DFT results

With LDA, we obtain for the (110) face of Al2CoPt (P4/mmm) (slab thickness = 6.4 Å) a magnetic moment of 0.00 μB per atom.